Computed values

orthorhombic GeO8Si2Sn (No. 71) | PBEsol (remark: doubtful: two programs disagree under PBEsol) | incompressibility 248 GPa
3R graphite (C), neutral single vacancy, 32-atom supercell at -0.75% (0001) epitaxial strain | HSE03 | maximum site-projected spin moment 0.002 μB